{"compound": "substitutional N at the Ti site 0.2 Å below the Si/Ti-terminated Ti₅Si₃(0001) surface", "system": "N moves off-site on relaxation", "method": "BEEF-vdW on rescaled rev-vdW-DF2 geometries", "remark": "the same calculation in rev-vdW-DF2 missed its lab check on pure metals", "formation energy of substitutional N at the Ti site relative to NH₃(g) − 3/2 H₂(g) and Ti(s) [eV]": -0.69, "energy change on moving the impurity to this site from an equivalent site 5.1 Å below the surface [eV]": -1.79}
{"compound": "aq. reaction producing NH₃ + Si(OH)(NH₂)₂(NHSiH₃) from Si(NH₂)₃(NHSiH₃) + H₂O", "system": "1 M undissociated species in pure water, implicit solvent only", "method": "r2SCAN-D4/SMD//B3LYP-D4", "remark": "checked against only a few measurements", "Gibbs free energy change for the reaction at 25 °C [kJ mol⁻¹]": -52.9}
{"compound": "the transition state of the gas-phase ligand exchange Pt(CH3)2(CO)2 + SiH2Cl2 → Pt(CH3)Cl(CO)2 + SiH2ClCH3", "system": "singlet path", "method": "ωB97X-D3(BJ)", "length of the breaking Pt–C bond [Å]": 2.32, "Mayer bond order (MBO) of the Pt–C bond being broken": 0.35, "length of the breaking Si–Cl bond [Å]": 2.29, "Mayer bond order (MBO) of the Si–Cl bond being broken": 0.78, "r(Pt–Cl) for the bond being formed [Å]": 2.99, "Mayer bond order between the bond-forming Pt and Cl atoms": 0.19}
{"compound": "amorphous HfO₂ with 6.7 OH/nm²", "system": "reaction O-H* + HfCp2Me2 → O-Hf(C5H5)Me2* + CpH (HfCp2Me2 = bis(cyclopentadienyl)dimethylhafnium) at a full inhibitor layer of (dimethylamino)trimethylsilane (bound by SiMe3(NMe2) + H* → SiC3H9* + C2H7N; 2.5 per nm²), 1.19 nm² surface unit cell", "method": "HSE06-D3(BJ)//r2SCAN+rVV10", "remark": "not checked against measurements; from a constrained structure, not a true saddle; one patch of a glass that a learned potential made", "ETS relative to the separated reactants [eV]": 1.60, "Ea from the adsorbed state [eV]": 2.47, "transition-state energy difference between the inhibited and uninhibited surfaces (inhibited − uninhibited, each at its best site) [eV]": 1.74}
{"compound": "gaseous PtBr4", "system": "name: platinum tetrabromide", "method": "ωB97M-V//ωB97X-D3(BJ)", "remark": "a ground state's spin is unsure", "ground-state spin multiplicity (2S + 1)": 3}
{"compound": "ScGe₂ (scandium digermanide)", "space_group": "Cmcm", "system": "r2SCAN-relaxed structure, c < a < b", "method": "r2SCAN + Boltzmann transport with a constant mean free path", "remark": "this method missed its lab check; a component's sign depends on the scattering that is assumed; so anisotropic that a polycrystal's value can lie far from the mean", "normal Hall coefficient at 295 K (low field along a, negative for n-type conduction) [×10⁻¹⁰ m³/C]": 1.38, "initial slope dρ_H/dB of the ordinary Hall resistivity for B ∥ b at 295 K (negative if electron-like) [×10⁻¹⁰ m³/C]": 0.888, "weak-field ordinary Hall constant at 295 K for a c-axis field (positive if hole-like) [×10⁻¹⁰ m³/C]": 3.71, "direction-averaged ordinary low-field Hall coefficient RH at 295 K (negative for electrons) [×10⁻¹⁰ m³/C]": 1.99}
{"compound": "Cu (111), bare", "system": "pyridine adsorbed, 0.88 nm² surface unit cell", "method": "r2SCAN+rVV10", "dipole moment change per cell upon adsorption (positive end outward = positive) [e Å]": 0.82, "ΔΦ [eV]": -1.67, "ΔZPE for adsorption [eV]": 0.03, "adsorption entropy ΔS_ads at 250 °C and 1 bar, harmonic approximation [J/(mol K)]": -158}
{"compound": "amorphous SiO₂ with 4.1 OH/nm²", "system": "reaction W(CO)6 → W(CO)5* + CO at a full inhibitor layer of (dimethylamino)trimethylsilane (bound by SiMe3(NMe2) + H* → SiC3H9* + C2H7N; 2.8 per nm²), 1.45 nm² surface unit cell", "method": "rev-vdW-DF2//r2SCAN+rVV10", "remark": "not checked against measurements; an unconfirmed saddle; one patch of a glass that a learned potential made; the slab has a lower form", "ETS relative to the separated reactants [eV]": 1.86, "Ea from the adsorbed state [eV]": 2.32, "transition-state energy difference between the inhibited and uninhibited surfaces (inhibited − uninhibited, each at its best site) [eV]": 1.14}